crystal  case  theory  remark  result
Al vacancy near the interface of a SiO2 layer on the polar faces of Al0.25Ga0.75N  3.1 Å deep in Al0.25Ga0.75N, measured from interface 1 (metal-polar (0001) face of Al0.25Ga0.75N against SiO2), 4 N neighbours  DFT-r2SCAN  one site in one model; a broken-symmetry spin state; the same calculation in HSE06 missed its lab check  effective correlation energy U for defect charge q = 0 0.60 eV
H_i near the amorphous-SiO2/β-Ga2O3(-201) heterointerface  0.1 Å into the β-Ga2O3 from interface 2, bonded to 1 O at charge +1, bonded to 1 Ga at charge -1  DFT-HSE06  one site in one model; the H stays a proton, with its electrons on the stack's own atoms; its depth differs with its charge; this method missed its lab check  effective correlation energy U for defect charge q = 0 -2.56 eV
C on Si's site near the interface of nitrided SiO2 on the polar faces of 4H-SiC  1.1 Å into the 4H-SiC from interface 2, the C face, (000-1), of 4H-SiC against nitrided SiO2, at a site bonded to 2 C + 2 N  TASK  one site in one model; the same calculation in HSE06 missed its lab check  effective correlation energy U for defect charge q = -2 1.42 eV
interstitial H near the interface of Al2O3 on cation-terminated In0.5Ga0.5As(001)  4.3 Å into the In0.5Ga0.5As from interface 1, the upper cation-terminated (001) face of In0.5Ga0.5As against Al2O3, bonded to 1 As at charge +1, bonded to 1 Ga at charge -1  HISS  one site in one model; its depth differs with its charge; the same calculation in HSE06 missed its lab check  effective correlation energy U for defect charge q = 0 -0.69 eV
Si on Hf's site near the interface of monoclinic HfO2(001) on amorphous SiO2  interface 1, 3.9 Å deep in monoclinic HfO2, 7 bonds to O  DFT-HSE06  one site in one model; includes a wider rearrangement of the stack; this method missed its lab check  effective correlation energy U for defect charge q = 0 3.56 eV
silicon vacancy (V_Si) in the vicinity of the Si(001)-Al2O3 interface  0.2 Å into the Si from interface 1, the upper (001) face of Si against Al2O3, at a site bonded to 2 O + 2 Si  DFT-r2SCAN  one site in one model; includes a wider rearrangement of the stack; the carrier is trapped on other atoms nearby; its rebonding leaves an atom further out short of a bond; not converged with the cell's size; the same calculation in HSE06 missed its lab check  effective correlation energy U for defect charge q = -1 -0.34 eV
interstitial O near the a-Al2O3/a-InGaZnO4 interface  6.0 Å into amorphous InGaZnO4 from interface 2, bonded to 2 O at charge +2 and to 1 Ga + 3 In + 1 Zn at charge -2  HISS  one site in one model; includes a wider rearrangement of the stack; the defect moves or rebonds away from this site; not converged with the cell's size; the same calculation in HSE06 missed its lab check  effective correlation energy U for defect charge q = +1 -0.46 eV; effective correlation energy U for defect charge q = -1 -1.25 eV
single aluminum vacancy near the interface of fully strained Al0.25Ga0.75N on (0001)-oriented GaN  4.2 Å from interface 1 toward the Al0.25Ga0.75N interior, Ga-face ((0001)) GaN abutting Al0.25Ga0.75N, 4 N neighbour shell  HISS  one site in one model; a broken-symmetry spin state; the same calculation in HSE06 missed its lab check  effective correlation energy U for defect charge q = 0 0.23 eV
O-vacancy defect close to the Al2O3-on-InP(001) interface (InP termination: In)  3.5 Å into the amorphous Al2O3 from interface 1, the upper cation-terminated (001) face of InP against Al2O3, at a site bonded to 3 Al  HISS  one site in one model; includes a wider rearrangement of the stack; a lower structure may be missing; the same calculation in HSE06 missed its lab check  effective correlation energy U for defect charge q = +1 -1.64 eV
an N vacancy near the interface of Si3N4 on the polar faces of GaN  1.8 Å into the amorphous Si3N4 from interface 2, the N face, (000-1), of GaN against Si3N4, at a site bonded to 3 Si  HISS  one site in one model; the same calculation in HSE06 missed its lab check  effective correlation energy U for defect charge q = +2 0.80 eV; effective correlation energy U for defect charge q = +1 1.30 eV; effective correlation energy U for defect charge q = 0 -1.58 eV
Ga vacancy (V_Ga) near the heterojunction of pseudomorphic Al0.5Ga0.5N with GaN(0001)  1.0 Å into Al0.5Ga0.5N from interface 2, the N-polarity (000-1) surface of GaN adjoining Al0.5Ga0.5N, 4 N first neighbours  DFT-r2SCAN  one site in one model; the defect moves or rebonds away from this site; a broken-symmetry spin state; the same calculation in HSE06 missed its lab check  effective correlation energy U for defect charge q = +2 -0.86 eV; effective correlation energy U for defect charge q = +1 0.52 eV
O_i near the Al2SiO5/GaN(0001) interface  0.4 Å into the amorphous Al2SiO5 from interface 2, the N face, (000-1), of GaN against Al2SiO5, bonded to 1 H + 1 N at charge 0, bonded to 2 Al at charge -2  HISS  one site in one model; includes a wider rearrangement of the stack; the defect moves or rebonds away from this site; the same calculation in HSE06 missed its lab check  effective correlation energy U for defect charge q = -1 0.04 eV
N interstitial defect near the interface between SiO2 and the underlying Si3N4  1.3 Å deep in a-Si3N4 from interface 1, coordination 1 N + 1 Si (q = +1), 1 N + 2 Si (q = -1)  DFT-HSE06  one site in one model; this method missed its lab check  effective correlation energy U for defect charge q = 0 1.98 eV
H_i near the interfaces of the Hf0.5Zr0.5O2/SiO2/Si(001) stack  0.7 Å into the amorphous SiO2 from interface 2, the first interface of SiO2 with Hf0.5Zr0.5O2, bonded to 1 O at charge +1, bonded to 1 Hf + 1 Zr at charge -1  TASK  one site in one model; the H stays a proton, with its electrons on the stack's own atoms; its depth differs with its charge; the same calculation in HSE06 missed its lab check  effective correlation energy U for defect charge q = 0 -2.76 eV
H interstitial close to the Ge(001)/HfO2 interface  1.2 Å into the Ge from interface 2, the lower (001) face of Ge against HfO2, bonded to 1 O at charge +1, bonded to 1 O at charge -1  HISS  one site in one model; includes a wider rearrangement of the stack; the H stays a proton, with its electrons on the stack's own atoms; its depth differs with its charge; the same calculation in HSE06 missed its lab check  effective correlation energy U for defect charge q = 0 -0.54 eV
substitutional Sn on an Zn site near the amorphous Al2O3/amorphous InGaZn4O7 interface  0.3 Å from interface 2 in a-Al2O3, coordinated by 3 O  HISS  one site in one model; the same calculation in HSE06 missed its lab check  effective correlation energy U for defect charge q = +1 -0.50 eV
a Ge vacancy near the interface of SiO2 on Ge(001)  4.9 Å into the Ge from interface 1, at a site bonded to 4 Ge  HISS  one site in one model; a nearby site is lower; a lower state of another sort isn't counted; not converged with the cell's size; the same calculation in HSE06 missed its lab check  effective correlation energy U for defect charge q = -3 0.42 eV
H interstitial close to the Ge(001)/GeO2 interface  on the a-GeO2 side, 5.0 Å from interface 1, bonds to O: 1 at charge +1, 1 at charge -1  TASK  one site in one model; includes a wider rearrangement of the stack; the H stays a proton, with its electrons on the stack's own atoms; not converged with the cell's size; its depth differs with its charge; the same calculation in HSE06 missed its lab check  effective correlation energy U for defect charge q = 0 0.09 eV
N on O's site near the interface of amorphous SiO2 on amorphous InGaZnO4  5.5 Å into the amorphous SiO2 from interface 1, at a site bonded to 2 Si  TASK  one site in one model; includes a wider rearrangement of the stack; not converged with the cell's size; an unsure charge correction; the same calculation in HSE06 missed its lab check  effective correlation energy U for defect charge q = +4 -0.48 eV; effective correlation energy U for defect charge q = +3 1.23 eV; effective correlation energy U for defect charge q = +2 0.03 eV
V_O near the interface of amorphous HfO2 deposited on monolayer WSe2  5.2 Å from interface 1 in a-HfO2, coordinated by 4 Hf  HSE06+D3(BJ)  one site in one model; a nearby site is lower; a lower state of another sort isn't counted; a lower structure may be missing; this method missed its lab check  effective correlation energy U for defect charge q = +1 -0.17 eV
H_i near the amorphous-Al2O3/β-Ga2O3(-201) heterointerface  0.2 Å into the β-Ga2O3 from interface 1, bonded to 1 O at charge +1, bonded to 3 Al at charge -1  DFT-r2SCAN  one site in one model; its depth differs with its charge; the same calculation in HSE06 missed its lab check  effective correlation energy U for defect charge q = 0 -3.12 eV
an In vacancy near the interface of pseudomorphic In0.5Ga0.5As on InP(001)  5.1 Å into the In0.5Ga0.5As from interface 1, at a site bonded to 4 As  HISS  one site in one model; the same calculation in HSE06 missed its lab check  effective correlation energy U for defect charge q = -2 0.28 eV
substitutional Ga on an Hf site near the amorphous HfO2/amorphous In3GaZn2O8 interface  0.1 Å from interface 1 in a-In3GaZn2O8, coordinated by 6 O  TASK  one site in one model; involves a charge at which the stack's own anions bond to each other; the same calculation in HSE06 missed its lab check  effective correlation energy U for defect charge q = 0 -0.51 eV